Computed values

## NbGe2 (Pnma)
r²SCAN results
bulk modulus B: 143 GPa

## LiPb2RbS3 (#8)
r²SCAN results
remark: doubtful: it relaxed to a cell whose proportions differ from the given one's by over 8%
bulk modulus B: 11 GPa

## Ba2BrIN6 (#6)
PET-MAD-S 1.6 (machine-learned potential) results
bulk modulus B: 32 GPa

## PdPt2RuSi4 (#6)
SevenNet-l3i5 (machine-learned potential) results
bulk modulus B: 159 GPa

## NiPt2Ta (#59)
PBEsol results
bulk modulus B: 278 GPa

## Ba2Ni2Pd2Sb3 (I-4m2), on the lattice of Ba2Pt2Pd2Sb3
r²SCAN results
bulk modulus B: 57 GPa

## Al5Pt2Ti (#10)
PBEsol results
bulk modulus B: 146 GPa

## La2Pt5Si2 (P4/mmm)
HSE06 results
bulk modulus B: 140 GPa

## BaAl2Zr2O8 (P-3)
PBEsol results
bulk modulus B: 72 GPa

## Rb3NbO4 (I-42m)
PBEsol results
bulk modulus B: 32 GPa

## Pt3Ru4 (#44)
PET-OMat-S (machine-learned potential) results
bulk modulus B: 269 GPa

## AgZn5 (#65)
PET-OMat-S (machine-learned potential) results
bulk modulus B: 72 GPa